DFT results

With DFT (LDA), we obtain for SnSi<sub>2</sub> in I-4m2 (-2% biaxial strain in the (001) plane) an energy relative to the unstrained structure of 7.860 meV atom⁻¹ and an avg. in-plane stress (+ = tension) of -2.685 GPa.
With DFT-r2SCAN, we obtain for Hg2Zn3Se4Te in R3m (-1% biaxial strain in the (0001) plane) an energy relative to the unstrained structure of 1.618 meV atom⁻¹ and an avg. in-plane stress (+ = tension) of -0.986 GPa.
With AM05, we obtain for Li<sub>7</sub>TaO<sub>6</sub> in R3 (+2.4% uniaxial strain along [0001]) an energy relative to the unstrained structure of 2.159 meV atom⁻¹ and a σ<sub>uniaxial</sub> (tensile > 0) of 3.247 GPa.
Calculations on alpha-SeO<sub>2</sub> (+1.5% shear strain between [110] and [001]) with r2SCAN+D3(BJ) yield an energy relative to the unstrained structure of 0.097 meV atom⁻¹ and a stress in shear of 0.135 GPa.
Calculations on Ba<sub>3</sub>SrNb<sub>2</sub>O<sub>9</sub> in P-3m1 (-1.5% biaxial strain in the (10-10) plane) with DFT-PBEsol yield an energy relative to the unstrained structure of 3.758 meV atom⁻¹ and an avg. in-plane stress (+ = tension) of -2.584 GPa.
Calculations on bromellite (BeO) (+1% biaxial strain in the (10-10) plane) with WC yield an energy relative to the unstrained structure of 1.794 meV atom⁻¹ and an avg. in-plane stress (+ = tension) of 4.729 GPa.
With PET-OMAD-S (machine-learned potential), we obtain for Li<sub>2</sub>O in Pnma (+1.6% uniaxial strain along [100]) an energy relative to the unstrained structure of 1.014 meV atom⁻¹ and a σ<sub>uniaxial</sub> (tensile > 0) of 2.661 GPa.
Calculations on CdZn4Te5 in P3m1 (-2% biaxial strain in the (0001) plane) with bond-order (force field) yield an energy relative to the unstrained structure of 6.462 meV atom⁻¹ and an avg. in-plane stress (+ = tension) of -1.891 GPa.
With DFT-PBEsol, we obtain for Cd3ZnSe3Te in Pm (-1.6% biaxial strain in the (010) plane) an energy relative to the unstrained structure of 3.315 meV atom⁻¹ and an avg. in-plane stress (+ = tension) of -1.160 GPa.
With MS-B86bl, we obtain for RbGeSbBr<sub>6</sub> in P312 (+1% uniaxial strain along [0001]) an energy relative to the unstrained structure of 0.055 meV atom⁻¹ and a σ<sub>uniaxial</sub> (tensile > 0) of 0.053 GPa.
Calculations on ordered Si<sub>0.5</sub>Sn<sub>0.25</sub>Ge<sub>0.25</sub> in Cc (-2% uniaxial strain along [001]) with GFN1-xTB (tight binding) yield an energy relative to the unstrained structure of 2.893 meV atom⁻¹ and a σ<sub>uniaxial</sub> (tensile > 0) of -1.871 GPa.
Calculations on Sc3AsS2Se4 in Cm (+2.25% uniaxial strain along [010]) with MACE-MPA-0+D3(BJ) (machine-learned potential) yield an energy relative to the unstrained structure of 3.123 meV atom⁻¹ and a σ<sub>uniaxial</sub> (tensile > 0) of 2.022 GPa.
With DFT-PBEsol, we obtain for ScAl<sub>5</sub>N<sub>6</sub> in P-4m2 (-0.8% biaxial strain in the (110) plane) an energy relative to the unstrained structure of 1.109 meV atom⁻¹ and an avg. in-plane stress (+ = tension) of -1.948 GPa.
With PET-OMat-S (machine-learned potential), we obtain for Ni4N in Pm-3m (-1.6% biaxial strain in the (001) plane) an energy relative to the unstrained structure of 6.295 meV atom⁻¹ and an avg. in-plane stress (+ = tension) of -6.289 GPa.
With DFT-r2SCAN, we obtain for GaPOS3 in P1 (+2.4% uniaxial strain along [001], other dimensions held) an energy relative to the unstrained structure of 1.822 meV atom⁻¹ and a σ<sub>uniaxial</sub> (tensile > 0) of 1.144 GPa.
Calculations on Sc<sub>4</sub>PSe<sub>3</sub> in Pm-3m (+1% biaxial strain in the (111) plane) with DFT-HSE06 yield an energy relative to the unstrained structure of 1.827 meV atom⁻¹ and an avg. in-plane stress (+ = tension) of 1.459 GPa.
Calculations on CaZr<sub>2</sub>Ir<sub>2</sub> in I4/mmm (+3% biaxial strain in the (001) plane) with PET-OMAD-S (machine-learned potential) yield an energy relative to the unstrained structure of 17.45 meV atom⁻¹ and an avg. in-plane stress (+ = tension) of 4.284 GPa.
Calculations on Ba<sub>2</sub>TcH<sub>7</sub> in Cm (+4.5% shear strain between [001] and [010]) with vdW-DF3-opt2 yield an energy relative to the unstrained structure of 0.723 meV atom⁻¹ and a stress in shear of 0.365 GPa.
With MACE-MPA-0 (machine-learned potential), we obtain for L12 VRh<sub>3</sub> (+0.75% uniaxial strain along [111]) an energy relative to the unstrained structure of 1.042 meV atom⁻¹ and a σ<sub>uniaxial</sub> (tensile > 0) of 3.180 GPa.
Calculations on stannite Ag<sub>2</sub>CdSnSe<sub>4</sub> (+3% biaxial strain in the (110) plane) with PET-OMat-S (machine-learned potential) yield an energy relative to the unstrained structure of 11.01 meV atom⁻¹ and an avg. in-plane stress (+ = tension) of 1.988 GPa.
Calculations on InGaTe<sub>3</sub> in Cmc2<sub>1</sub> (+4.5% uniaxial strain along [100], other dimensions held) with rVV10 yield an energy relative to the unstrained structure of 11.24 meV atom⁻¹ and a σ<sub>uniaxial</sub> (tensile > 0) of 2.265 GPa.
Calculations on ordered Si<sub>0.5</sub>Ge<sub>0.375</sub>Sn<sub>0.125</sub> in Cm (-2% biaxial strain in the (001) plane) with PET-OMAD-S (machine-learned potential) yield an energy relative to the unstrained structure of 7.209 meV atom⁻¹ and an avg. in-plane stress (+ = tension) of -2.487 GPa.
Calculations on HgPtCl<sub>6</sub> in C2/m (+3% uniaxial strain along [001], other dimensions held) with vdW-DF yield an energy relative to the unstrained structure of 2.619 meV atom⁻¹ and a σ<sub>uniaxial</sub> (tensile > 0) of 0.984 GPa.
Calculations on ordered Ge<sub>0.75</sub>Si<sub>0.25</sub> in Pmma (+3% biaxial strain in the (010) plane, other dimensions held) with PET-MAD-S 1.6 (machine-learned potential) yield an energy relative to the unstrained structure of 20.04 meV atom⁻¹ and an avg. in-plane stress (+ = tension) of 4.503 GPa.
Calculations on TeSe<sub>3</sub>O<sub>12</sub> in P2 (+4.5% shear strain between [001] and [010]) with DFT-PBEsol yield an energy relative to the unstrained structure of 4.970 meV atom⁻¹ and a stress in shear of 3.152 GPa.
With r2SCAN+D3(BJ), we obtain for NaO<sub>2</sub>Cl in C2/c (+1% uniaxial strain along [001]) an energy relative to the unstrained structure of 0.247 meV atom⁻¹ and a σ<sub>uniaxial</sub> (tensile > 0) of 0.557 GPa.
Calculations on Cs<sub>2</sub>YbCl<sub>4</sub> in I4/mmm (+1.5% biaxial strain in the (001) plane, other dimensions held) with DFT (LDA) yield an energy relative to the unstrained structure of 2.853 meV atom⁻¹ and an avg. in-plane stress (+ = tension) of 0.913 GPa.
With DFT-r2SCAN, we obtain for SrCaSc4O8 in F-43m (+2.25% biaxial strain in the (110) plane) an energy relative to the unstrained structure of 9.924 meV atom⁻¹ and an avg. in-plane stress (+ = tension) of 5.149 GPa.
With r2SCAN+SOC, we obtain for MgBe5S2Te4 in P3m1 (-1.5% uniaxial strain along [0001]) an energy relative to the unstrained structure of 2.002 meV atom⁻¹ and a σ<sub>uniaxial</sub> (tensile > 0) of -2.004 GPa.
Calculations on Ga<sub>5</sub>Al<sub>3</sub>TeSe<sub>7</sub> in P3m1 (-2.25% biaxial strain in the (0001) plane, other dimensions held) with r2SCAN+D3(BJ) yield an energy relative to the unstrained structure of 10.58 meV atom⁻¹ and an avg. in-plane stress (+ = tension) of -3.116 GPa.
With DFT-HSE06, we obtain for Cu<sub>2</sub>HgGeTe<sub>2</sub>SSe in Cm (+2.4% uniaxial strain along [001], other dimensions held) an energy relative to the unstrained structure of 3.882 meV atom⁻¹ and a σ<sub>uniaxial</sub> (tensile > 0) of 2.022 GPa.
Calculations on CoPS in Pmn2<sub>1</sub> (-2% uniaxial strain along [100]) with MS-PBEl yield an energy relative to the unstrained structure of 4.431 meV atom⁻¹ and a σ<sub>uniaxial</sub> (tensile > 0) of -5.118 GPa.